First-principles data

[r²SCAN+SOC] orthorhombic ZrCo (Pnma): cobalt orbital moment m_orb for S ∥ a = 0.036 μ_B, m_L(Zr) with spins along the c direction = -0.008 μ_B, m_L(Co) with spins along the c direction = 0.047 μ_B
[r²SCAN+SOC] Sr6BiFe(BO3)6 (R-3): m_L(Fe) with spins along the c direction = 0.015 μ_B, iron orbital moment m_orb for S ∥ a = 0.015 μ_B
[r²SCAN+SOC] Cu2MnSnTeSe3 (Cm): local orbital moment on Mn with [0.72 −0.02 1] as the spin quantisation axis = 0.018 μ_B, local orbital moment on Mn with [1 0.37 −0.59] as the spin quantisation axis = 0.013 μ_B
[r²SCAN+SOC] monoclinic Na2MgMn2O6 (C2/m): local orbital moment on Mn with [0.32 0 1] as the spin quantisation axis = -0.014 μ_B, Mn orbital magnetic moment (spin quantization axis along b) = -0.012 μ_B
[r²SCAN+SOC] orthorhombic HfTaCr (Imma): chromium orbital moment m_orb for S ∥ a = -0.158 μ_B
[r²SCAN+SOC] monoclinic NiVSe4 (Cm): local orbital moment on Ni with [0.31 0 1] as the spin quantisation axis = 0.022 μ_B, local orbital moment on V with [0.31 0 1] as the spin quantisation axis = -0.026 μ_B, Ni orbital magnetic moment (spin quantization axis along b) = 0.015 μ_B
[r²SCAN+SOC] Cu2MnSnSeS3 (Cm): local orbital moment on Mn with [0.86 0.04 1] as the spin quantisation axis = 0.008 μ_B, local orbital moment on Mn with [−0.75 −0.91 1] as the spin quantisation axis = 0.004 μ_B
[r²SCAN+SOC] tetragonal FeRu4ZnGa2 (P4/mmm): Fe orbital magnetic moment (spin quantization axis along b) = 0.055 μ_B, Ru orbital magnetic moment (spin quantization axis along b) = -0.002 μ_B
[r²SCAN+SOC] tetragonal V4CrRu5 (P4/mmm): m_L(Cr) with spins along the c direction = -0.010 μ_B, chromium orbital moment m_orb for S ∥ a = -0.001 μ_B
[r²SCAN+SOC] rhombohedral Sc2Fe3Ru (R-3m): m_L(Fe) with spins along the c direction = 0.046 μ_B, m_L(Ru) with spins along the c direction = 0.025 μ_B, iron orbital moment m_orb for S ∥ a = 0.048 μ_B, ruthenium orbital moment m_orb for S ∥ a = 0.011 μ_B
[r²SCAN+SOC] orthorhombic WCrB2 (Amm2): chromium orbital moment m_orb for S ∥ a = 0.034 μ_B, m_L(Cr) with spins along the c direction = 0.010 μ_B
[r²SCAN+SOC] orthorhombic FeNi4 (Immm): m_L(Fe) with spins along the c direction = 0.057 μ_B, Fe orbital magnetic moment (spin quantization axis along b) = 0.052 μ_B
[r²SCAN+SOC] Mn2RuZnN (P4/mmm): m_L(Mn) with spins along the c direction = 0.017 μ_B, manganese orbital moment m_orb for S ∥ a = 0.015 μ_B
[r²SCAN+SOC] orthorhombic FeB (Cmcm): m_L(Fe) with spins along the c direction = 0.027 μ_B, iron orbital moment m_orb for S ∥ a = 0.038 μ_B
[r²SCAN+SOC] tetragonal CrCo2Pt9 (P4/mmm): m_L(Co) with spins along the c direction = 0.049 μ_B, cobalt orbital moment m_orb for S ∥ a = 0.058 μ_B
[r²SCAN+SOC] MgMn2AuN (P4/mmm): m_L(Mn) with spins along the c direction = -0.002 μ_B
[r²SCAN+SOC] Sc2Co3Si (R-3m): m_L(Sc) with spins along the c direction = -0.007 μ_B, m_L(Si) with spins along the c direction = -0.002 μ_B, scandium orbital moment m_orb for S ∥ a = -0.009 μ_B, silicon orbital moment m_orb for S ∥ a = -0.001 μ_B
[r²SCAN+SOC] monoclinic La3Co2Zn4 (C2/m): local orbital moment on Co with [−0.27 0 1] as the spin quantisation axis = 0.087 μ_B, Co orbital magnetic moment (spin quantization axis along [403]) = 0.086 μ_B
[r²SCAN+SOC] tetragonal Ti4MnCo (P4/mmm): m_L(Mn) with spins along the c direction = 0.005 μ_B, manganese orbital moment m_orb for S ∥ a = 0.005 μ_B, cobalt orbital moment m_orb for S ∥ a = 0.038 μ_B
[r²SCAN+SOC] TaV4Ga3 (Immm): Ta orbital magnetic moment (spin quantization axis along [4 0 −1]) = 0.006 μ_B, Ta orbital magnetic moment (spin quantization axis along b) = -0.001 μ_B
[r²SCAN+SOC] monoclinic Fe3Co (C2/m): local orbital moment on Co with [0.64 0 1] as the spin quantisation axis = 0.075 μ_B
[r²SCAN+SOC] orthorhombic FeRh2Ir2 (Immm): local orbital moment on Fe with [0.86 0 1] as the spin quantisation axis = 0.118 μ_B, local orbital moment on Rh with [0.86 0 1] as the spin quantisation axis = -0.004 μ_B, local orbital moment on Ir with [0.86 0 1] as the spin quantisation axis = 0.006 μ_B, Rh orbital magnetic moment (spin quantization axis along b) = 0.006 μ_B
[r²SCAN+SOC] tetragonal MnNi2Cu (P4/mmm): m_L(Mn) with spins along the c direction = 0.011 μ_B, manganese orbital moment m_orb for S ∥ a = 0.014 μ_B
[r²SCAN+SOC] orthorhombic CrCoNiRh (Pmmm): m_L(Rh) with spins along the c direction = 0.047 μ_B
[r²SCAN+SOC] FeNi6Cu (P4/mmm): m_L(Fe) with spins along the c direction = 0.054 μ_B, iron orbital moment m_orb for S ∥ a = 0.050 μ_B
[r²SCAN+SOC] tetragonal MnPd4Pt4 (I4/mmm): m_L(Mn) with spins along the c direction = 0.027 μ_B, m_L(Pd) with spins along the c direction = 0.015 μ_B, m_L(Pt) with spins along the c direction = 0.058 μ_B, Mn orbital magnetic moment (spin quantization axis along [110]) = 0.029 μ_B, Pd orbital magnetic moment (spin quantization axis along [110]) = 0.012 μ_B, Pt orbital magnetic moment (spin quantization axis along [110]) = 0.068 μ_B
[r²SCAN+SOC] tetragonal MgMnRhCu (I-4m2): m_L(Mn) with spins along the c direction = 0.017 μ_B, manganese orbital moment m_orb for S ∥ a = 0.017 μ_B
[r²SCAN+SOC] CoNiSi (Pnma): local orbital moment on Co with [0 1 −0.05] as the spin quantisation axis = 0.047 μ_B
[r²SCAN+SOC] hexagonal Zr6MnGa2 (P-62m): manganese orbital moment m_orb for S ∥ a = -0.003 μ_B, m_L(Mn) with spins along the c direction = -0.006 μ_B
[r²SCAN+SOC] tetragonal Fe2CoPt4Cu (P4mm): m_L(Co) with spins along the c direction = 0.098 μ_B, m_L(Cu) with spins along the c direction = -0.002 μ_B, cobalt orbital moment m_orb for S ∥ a = 0.075 μ_B, copper orbital moment m_orb for S ∥ a = -0.013 μ_B
[r²SCAN+SOC] tetragonal LaMnCuP2 (I-4m2): Mn orbital magnetic moment (spin quantization axis along [1 −1 0]) = 0.012 μ_B, Mn orbital magnetic moment (spin quantization axis along [110]) = 0.012 μ_B
[r²SCAN+SOC] tetragonal Rh2VGe (I4/mmm): m_L(Rh) with spins along the c direction = 0.002 μ_B, Rh orbital magnetic moment (spin quantization axis along [1 −1 0]) = -0.001 μ_B, V orbital magnetic moment (spin quantization axis along [1 −1 0]) = 0.008 μ_B